| Crystal | Symmetry | System | Theory | Average outward displacement of the defect's nearest neighbors [Å] | Maximum atomic displacement in the host lattice [Å] |
|---|---|---|---|---|---|
| TiMoS2Se2 | P-6m2, No. 187 | neutral Se-on-S antisite defect, supercell size: 24 atoms | PBE+D3(BJ) | 0.045 | 0.051 |
| Pb6SnSe7 | I4/mmm, No. 139 | neutral Se vacancy (site 2 of 4), supercell size: 28 atoms | DFT-PBE | -0.049 | 0.455 |
| ZnSiPAs | R3m, No. 160 | neutral Zn vacancy, supercell size: 28 atoms | DFT (LDA) | -0.255 | 0.288 |
| In4Se3S | P3m1 | neutral S-on-Se antisite (site 3 of 3), 32-atom cell | PBE+D3(BJ) | -0.033 | 0.033 |
| HfSn3O8 | Pmmm, No. 47 | neutral O vacancy (site 4 of 4), supercell size: 24 atoms | DFT-PBE | -0.046 | 0.054 |
| ordered Zr0.5Ti0.5O2 | I-4m2, No. 119 | neutral Ti-on-Zr antisite defect, supercell size: 30 atoms | DFT-PBE | -0.101 | 0.112 |
| ε-FeSi | P213, No. 198 | neutral Si vacancy, supercell size: 32 atoms | DFT-PBE | -0.036 | 0.094 |
| VTa2NbO8 | Cmm2, No. 35 | neutral O vacancy (site 2 of 4), supercell size: 24 atoms | DFT-PBE | -0.058 | 0.173 |
| Y2Mn2O7 | Fd-3m | neutral Mn vacancy, 44-atom cell | DFT-PBEsol | 0.182 | 0.224 |
| In2GaTe3 | Immm, No. 71 | neutral Te vacancy (site 1 of 2), supercell size: 30 atoms | DFT-r2SCAN | 0.153 | 0.289 |
| NbWS4 | P-6m2 | neutral S vacancy (next to 3 W), 24-atom cell | PBE+D3(BJ) | -0.035 | 0.040 |
| hcp Hf | - | neutral monovacancy, supercell size: 36 atoms | DFT-PBE | -0.012 | 0.032 |
| Na3AlP2 | C2/c | neutral Al vacancy, 24-atom cell | DFT-PBEsol | 0.119 | 0.317 |
| K2As2SnS6 | P-3 | neutral As vacancy, 33-atom cell | DFT-PBE | -0.716 | 1.892 |
| Ru3Pt | Pm-3m, No. 221 | neutral Pt vacancy, supercell size: 32 atoms | DFT-PBEsol | -0.039 | 0.039 |
| CuInAl4S8 | R3m | neutral Cu-on-S antisite (next to 2 Al, 1 Cu and 1 In), 28-atom cell | DFT-PBE | -0.061 | 1.052 |